formula & space group & case & theory & result & experiment \\
\hline
GaInSb2 & R3m, #160 & - & LDA & theoretical E_gap 0.0 eV & Ga0.5In0.5Sb (alloy, F-43m): band gap = 0.34 eV \\
IMgSbSe2 & C2/m, #12 & +0.8% uniaxial strain along [100] & PBEsol & min. optical phonon freq. at Γ (imag. as negative) 40.53 cm⁻¹; mean electronic dielectric constant ε∞ 9.754; direction-averaged n(0) 3.123 & - \\